(10$\bar{1}$3) boundary between ruthenium grains with C inserted in cavity 1 and O in cavity 3 by PET-MAD (a learned potential) → per-defect segregation energy -0.73 eV, grain boundary energy per unit area -0.426 J m⁻², excess volume V$_{ex}$ 0.578 Å
cobalt Σ11(113) boundary hosting nitrogen in interstitial void no. 1 by DFT (r2SCAN) → per-defect segregation energy -0.235 eV, grain boundary energy per unit area 0.189 J m⁻², excess volume V$_{ex}$ 0.407 Å, specific resistance AR 0.9141 fΩ m²